Task: estimate the r²SCAN result for HfRh₆Ga₅ in Cmmm.
Answer: first-neighbor distance r(Rh–Ga) 2.57 Å and first-neighbor distance r(Hf–Rh) 2.69 Å

Task: estimate the r2SCAN+rVV10 result for TaSeBr in C2/m.
Answer: real part of the dielectric function at 633 nm 7.9 and absorptive part ε2 of the complex permittivity for 633 nm light 3.5

Task: estimate the r²SCAN result for Fe₂Ni₃Pt₂ in C2/m.
Answer: computed Eg 0.00 eV

Q: What does r2SCAN+U shifted to the HSE06 gap give for Cs₂NaCrO₄ in P2₁?
A: The 589 nm refractive index along an indicatrix axis inclined at 28° to a is 1.84, the RI at 589 nm (31° from the c axis) is 1.89 and the nb(589 nm) is 1.89.

Task: estimate the r²SCAN result for Cu5Te2Se2 in C2/m.
Answer: unscreened plasma energy of the conduction electrons 3.36 eV, minimum Drude plasma frequency over polarization directions 2.39 eV, lowest plasmon energy ħω_pl 2.20 eV, energy width of the transparent range above the plasmon 0.00 eV, −ε1/ε2 at 633 nm 0.30 and total solar absorptance of an opaque surface 49 %

Q: What does r²SCAN give for LaYNi₂Ga₂ in P3̄m1?
A: The width of the energy range where the principal components of Re ε differ in sign is 0.00 eV and the average interband dielectric loss factor ε″ over the 800–2500 nm band is 34.

Task: estimate the r2SCAN + spin-orbit coupling result for C₇H₈FNO₂S in P2₁/c.
Answer: valence-band spin splitting 0.00 meV, spin-splitting coefficient αVB 0.00 eV Å, SOC-induced conduction-band spin splitting 0.00 meV and spin-splitting parameter α of the conduction band 0.00 eV Å

Task: estimate the r²SCAN result for Sr3Mg9Zn2 in Immm.
Answer: ρ × λ (worst axis) 21.9 ×10⁻¹⁶ Ω m²